Formula; Symmetry; System; Method; Result
cubic Cu; Fm-3m, #225; Zr_Cu-O_i pair, 108-site supercell, pair separation 1.97 Å, 4 common host neighbors, O coordinated by 5 Cu; DFT (r2SCAN); "excess relaxation volume of the pair over the two separated defects combined 0.6 Å³; largest displacement among the host lattice atoms 0.24 Å; partial charge on zirconium from Bader analysis 1.68 e; minimum Zr-Cu distance 2.60 Å; displacement of Zr from the ideal lattice site 0.12 Å; partial charge on oxygen from Bader analysis -1.20 e"
cubic Al; Fm-3m, #225; N-S pair, with N interstitial and S substituting off-center for Al,, 108-site cell, pair separation 3.15 Å, no common host neighbours, N with 4 and S with 3 Al neighbours; DFT (r2SCAN); "excess relaxation volume of the pair over the two separated defects combined 0.4 Å³; largest displacement among the host lattice atoms 0.23 Å; partial charge on nitrogen from Bader analysis -2.45 e; minimum N-Al distance 1.85 Å; partial charge on sulfur from Bader analysis -1.78 e; minimum S-Al distance 2.33 Å"